DFT results

Compound & Symmetry & Functional & Result \\
\hline
AlAuTi & I4mm, #107 & r2SCAN & ρ$_{calc}$ 9.31 g/cm³; energy relative to the most stable decomposition products 94 meV/atom; cohesive energy (E$_{coh}$) 4.36 eV/atom; total density of states (TDOS) at E$_F$ 0.49 per eV per atom \\
SnIn$_3$Cu$_3$Ni$_4$Zr$_4$ & R3m, #160 & HSE06 & ρ$_{calc}$ 8.42 g/cm³; energy relative to the most stable decomposition products 37 meV/atom \\
Mg$_2$LaLi & Fm$\bar{3}$m, #225 & r2SCAN & ρ$_{calc}$ 3.03 g/cm³; energy relative to the most stable decomposition products 88 meV/atom; cohesive energy (E$_{coh}$) 2.26 eV/atom; total density of states (TDOS) at E$_F$ 0.44 per eV per atom \\
Be$_2$Ni$_2$P & P3m1, #156 & r2SCAN & ρ$_{calc}$ 5.40 g/cm³; energy relative to the most stable decomposition products 22 meV/atom; cohesive energy (E$_{coh}$) 4.49 eV/atom; total density of states (TDOS) at E$_F$ 0.23 per eV per atom \\